Calculated properties

At the transition-state theory on rev-vdW-DF2//r²SCAN+rVV10 level, the reaction O-H* + WF6 → O-WF5* + HF (first ligand exchange) on SiO2(10-10) α-quartz surface bearing 7.6 vicinal silanols/nm² (1.31 nm² surface cell) (remark: r2SCAN+rVV10 missed its lab check on barriers) shows a log10 r (r in s⁻¹ per free site), from the gas phase at 1 Torr and 100 °C of -5.4, a log10 r (r in s⁻¹ per free site), from the gas phase at 1 Torr and 200 °C of -4.2, a log10 r (r in s⁻¹ per free site), from the gas phase at 1 Torr and 300 °C of -3.4, a log10 r (r in s⁻¹ per free site), from the gas phase at 1 Torr and 400 °C of -2.8, a common logarithm of the rate constant in s⁻¹ for the adsorbed reactant to cross the barrier at 100 °C of 2.9 and a common logarithm of the rate constant in s⁻¹ for the adsorbed reactant to cross the barrier at 200 °C of 4.6.